At the HSE06 level, a 2D form of ordered Sn₀.₂₅Ge₀.₇₅S (remark: doubtful: it includes the strain energy of another functional's geometry) shows a mixing energy relative to isostructural GeS and SnS sheets of 6.179 meV per atom.